Computed values

Al/Cu-terminated θ-CuAl2(101) slab with adsorbed CN, 1.41 nm² cell / optB88-vdW//rev-vdW-DF2 (remark: not checked against measurements; the surface itself rearranges) / mean formation energy per adsorbate (4.3 per nm², against CH4(g), NH3(g) and H2(g)) 2.14 eV
NH2/Ni2Al3(10-11) adlayer system with Al termination, 1.21 nm² cell / RPBE//rev-vdW-DF2 (remark: not checked against measurements; the surface itself rearranges; at best metastable in rev-vdW-DF2; may be far too high, as forms that rebuild the surface were set aside) / mean formation energy per adsorbate (14.1 per nm², against NH3(g) and H2(g)) 0.06 eV
acetylacetonate (acac) adlayer on Al/Ru-terminated RuAl(110), 1.77 nm² cell, acac: acetylacetonate / r2SCAN+rVV10//rev-vdW-DF2 (remark: not checked against measurements; the slab's lower magnetic state isn't used) / mean formation energy per adsorbate (0.6 per nm², against CH4(g), H2O(g) and H2(g)) 3.84 eV / mean formation energy per adsorbate (1.1 per nm², against CH4(g), H2O(g) and H2(g)) 3.74 eV / mean formation energy per adsorbate (1.7 per nm², against CH4(g), H2O(g) and H2(g)) 3.85 eV / mean formation energy per adsorbate (2.3 per nm², against CH4(g), H2O(g) and H2(g)) 3.85 eV / mean formation energy per adsorbate (2.8 per nm², against CH4(g), H2O(g) and H2(g)) 4.02 eV / mean formation energy per adsorbate (3.4 per nm², against CH4(g), H2O(g) and H2(g)) 4.38 eV
adlayer of EtCp on Al-terminated NiAl(100), 1.49 nm² cell / optB88-vdW//rev-vdW-DF2 (remark: not checked against measurements; a forced packing, past saturation) / mean formation energy per adsorbate (5.4 per nm², against CH4(g) and H2(g)) 6.61 eV
adlayer of PtCp on Pt(111), 1.69 nm² cell / RPBE//rev-vdW-DF2 (remark: not checked against measurements; lies above a mixture of thinner and denser layers in rev-vdW-DF2) / mean formation energy per adsorbate (1.8 per nm², against Pt(s), CH4(g) and H2(g)) 6.68 eV / mean formation energy per adsorbate (3.0 per nm², against Pt(s), CH4(g) and H2(g)) 6.84 eV
an adlayer of atomic P on Rh(100), 1.16 nm² cell / r2SCAN+rVV10//rev-vdW-DF2 / mean formation energy per adsorbate (0.9 per nm², against PH3(g) and H2(g)) -3.22 eV / mean formation energy per adsorbate (2.6 per nm², against PH3(g) and H2(g)) -3.22 eV / mean formation energy per adsorbate (5.2 per nm², against PH3(g) and H2(g)) -3.12 eV / mean formation energy per adsorbate (6.0 per nm², against PH3(g) and H2(g)) -3.09 eV / mean formation energy per adsorbate (7.7 per nm², against PH3(g) and H2(g)) -2.77 eV / mean formation energy per adsorbate (8.6 per nm², against PH3(g) and H2(g)) -2.54 eV
adlayer of NH on Al/Cu-terminated η2-CuAl(001) (axes b < c < a), 1.23 nm² cell / RPBE//rev-vdW-DF2 (remark: not checked against measurements; the surface itself rearranges; lies above a mixture of thinner and denser layers in rev-vdW-DF2) / mean formation energy per adsorbate (2.4 per nm², against NH3(g) and H2(g)) -0.02 eV / mean formation energy per adsorbate (4.1 per nm², against NH3(g) and H2(g)) -0.14 eV / mean formation energy per adsorbate (6.5 per nm², against NH3(g) and H2(g)) -0.23 eV
O/Ir(100) adlayer system with atomic O, 1.19 nm² cell / r2SCAN+rVV10//rev-vdW-DF2 / mean formation energy per adsorbate (14.3 per nm², against O2(g)) -1.60 eV / mean formation energy per adsorbate (15.9 per nm², against O2(g)) -1.30 eV
an adlayer of OH on Al-terminated D023-ZrAl3(110), 1.47 nm² cell / optB88-vdW//rev-vdW-DF2 (remark: not checked against measurements) / mean formation energy per adsorbate (0.7 per nm², against H2O(g) and H2(g)) -1.75 eV / mean formation energy per adsorbate (2.0 per nm², against H2O(g) and H2(g)) -1.74 eV
SiH adsorbed on Si/Ti-terminated Ti5Si3(0001), 1.44 nm² cell / RPBE//rev-vdW-DF2 (remark: not checked against measurements) / mean formation energy per adsorbate (2.8 per nm², against SiH4(g) and H2(g)) -0.36 eV / mean formation energy per adsorbate (6.9 per nm², against SiH4(g) and H2(g)) -0.43 eV / mean formation energy per adsorbate (8.3 per nm², against SiH4(g) and H2(g)) -0.30 eV / mean formation energy per adsorbate (11.1 per nm², against SiH4(g) and H2(g)) -0.13 eV / mean formation energy per adsorbate (12.5 per nm², against SiH4(g) and H2(g)) -0.07 eV / mean formation energy per adsorbate (14.6 per nm², against SiH4(g) and H2(g)) 0.00 eV
EtCp/CoSi2(110) (Co/Si-terminated), 1.21 nm² cell / RPBE//rev-vdW-DF2 (remark: not checked against measurements) / mean formation energy per adsorbate (0.8 per nm², against CH4(g) and H2(g)) 8.15 eV / mean formation energy per adsorbate (1.6 per nm², against CH4(g) and H2(g)) 8.25 eV / mean formation energy per adsorbate (2.5 per nm², against CH4(g) and H2(g)) 8.50 eV / mean formation energy per adsorbate (3.3 per nm², against CH4(g) and H2(g)) 8.87 eV / mean formation energy per adsorbate (4.9 per nm², against CH4(g) and H2(g)) 9.30 eV